Mo3ReS8 (#44), +2% (001) biaxial strain
functional: PBE+D3(BJ)
longest Re–neighbour distance in the first coordination sphere: 2.409 Å
relative change in the (001) interplanar spacing: -0.554 %

Ru2GeSi (#4), uniaxially strained by +0.75% along [010]
functional: GGA-PBE
remark: without LO-TO splitting
top zone-centre optical mode: 411 cm^-1

RbNaPb2Cl6 (P4/mmm)
functional: r²SCAN+rVV10
remark: doubtful: it includes the strain energy of another functional's geometry
E_form: -1.56 eV/atom

Lu4In4AlGaN10 (#6), at the lattice parameters of Sc4In4AlGaN10
functional: HSEsol
computed electronic band gap: 2.94 eV

TiSi2 (Fm-3m)
functional: GGA-PBEsol
mean density of states in a window of roughly ±0.2 eV centred on E_F: 1.075 states/eV per atom
⟨v_F⟩: 3.515 10⁵ m/s
spin polarization near the Fermi level: 16.76 %
largest on-site spin moment: 0.271 μB

Sm2MnNiO6 (P21/c)
functional: PBE+U
volume: 11.6 Å³ per atom

GeSi7 (#160), -2.25% (0001) biaxial strain
functional: GGA-PBEsol
computed electronic band gap: 0.19 eV

Ti4C3Si (#194)
functional: PET-MAD-S 1.6 (machine-learned potential)
wavenumber of the lowest-lying optical phonon at the Brillouin zone centre (negative if imaginary): 74.85 cm^-1

manganese selenide (MnSe) (#119), at the lattice parameters of MnS
functional: GGA-PBE
mean NN distance: 2.376 Å
average distance from the Se site to its 4 nearest neighbors: 2.376 Å

WMoSe4 (#187), +1.6% (0001) biaxial strain, out-of-plane dimension fixed
functional: PBE+D3(BJ)
average electron effective mass: 0.55 m_0

lithium zinc thiophosphate (LiZnPS4) (#82), at 2 gigapascals
functional: r2SCAN meta-GGA
wavenumber of the lowest-lying optical phonon at the Brillouin zone centre (negative if imaginary): 89.04 cm^-1
one-third of the trace of the high-frequency dielectric tensor: 4.694
isotropically averaged refractive index n(λ → ∞): 2.167
optical birefringence (extraordinary minus ordinary): 0.004

Na3AuO2 (#167)
functional: MACE-MPA-0+D3(BJ) (machine-learned potential)
E_form: -1.16 eV/atom

HfTaTi2O8 (#47), +0.5% (001) biaxial strain
functional: r2SCAN meta-GGA
longest Ti–neighbour distance in the first coordination sphere: 2.055 Å
relative change in the (001) interplanar spacing: -0.205 %

monoclinic barium bismuthate (#12), uniaxially strained by +0.5% along [010]
functional: r2SCAN meta-GGA
longest Bi–neighbour distance in the first coordination sphere: 2.300 Å
strain averaged over the two transverse directions: -0.133 %

WMoS4, sheet, +1% uniaxial strain in its plane, at right angles to a shortest lattice vector
functional: HSE03
computed E_g^dir: 2.144 eV

Zn2HfSnO6 (#146), -1.6% (10-10) biaxial strain
functional: r2SCAN meta-GGA
computed electronic band gap: 3.19 eV

Bi2Sb2S3Te3 (#8)
functional: DFT-LDA
hole effective mass (harmonic mean over directions): 0.153 m_0

TaNb3P4 (#25)
functional: MACE-MPA-0 (machine-learned potential)
wavenumber of the lowest-lying optical phonon at the Brillouin zone centre (negative if imaginary): 81.79 cm^-1

YInN2 (#166)
functional: PET-OMAD-S+D3(BJ) (machine-learned potential)
volume: 13.0 Å³ per atom

MgZn5As4 (#111)
functional: PET-OMAD-S (machine-learned potential)
E_form: -0.02 eV/atom

Hf2ZrNbN4 (Cmmm)
functional: r2SCAN meta-GGA
cell length a: 6.376 Å
unit-cell edge length b: 9.034 Å
c: 3.191 Å
crystallographic density D_x: 10.79 g/cm^3
mean NN distance: 2.253 Å
d_min(N–first shell): 2.251 Å

titanium (Ti) (#191)
functional: GGA-PBEsol
elastic Debye temperature θ_D: 465.6 K
measured: Ti (P63/mmc): Debye temperature = 425 K (calorimetric, from low-temperature specific heat, critically selected value)

aluminum oxide (Al2O3) (#148), -3% (0001) biaxial strain
functional: GGA-PBE
remark: doubtful
hole effective mass (harmonic mean over directions): 1.296 m_0

PtSe, ultrathin sheet, at the lattice parameters of PtTe
functional: r2SCAN meta-GGA
remark: without LO-TO splitting
top zone-centre optical mode: 196 cm^-1

cubic potassium cadmium fluoride (#221)
functional: GGA-PBE
crystallographic density D_x: 3.875 g/cm^3
mean NN distance: 2.420 Å
cell length a: 4.470 Å
average distance from the K site to its 12 nearest neighbors: 3.161 Å

ZrSeTe (P-6m2), +2% uniaxial strain along [11-20], other dimensions held
functional: PBE+D3(BJ)
remark: doubtful
mean density of states in a window of roughly ±0.2 eV centred on E_F: 0.399 states/eV per atom

LiAuSn2 (#164)
functional: DFT-LDA
mean density of states in a window of roughly ±0.2 eV centred on E_F: 0.350 states/eV per atom
⟨v_F⟩: 9.646 10⁵ m/s

Pb3ZrTi2O9 (#6)
functional: DFT-LDA
remark: doubtful: it includes the strain energy of another functional's geometry
E_form: -2.68 eV/atom

Zr3TiSe8 (#121)
functional: MACE-MPA-0 (machine-learned potential)
elastic tensor component C11: 100.7 GPa
elastic tensor component C12: 75.51 GPa
elastic tensor component C13: 44.64 GPa
elastic tensor component C33: 100.3 GPa
elastic tensor component C44: -31.86 GPa

MgZn3O4 (Cm), +0.5% uniaxial strain along [001]
functional: GGA-PBE
average electron effective mass: 0.21 m_0

GaAlPSb (#156)
functional: MACE-MPA-0 (machine-learned potential)
E_form: -0.29 eV/atom

WCrB8 (#12), -1.5% (100) biaxial strain
functional: PET-OMat-S (machine-learned potential)
strain-induced change in total energy: 7.352 meV atom⁻¹
mean in-plane stress σ_∥ (positive = tensile): -9.907 GPa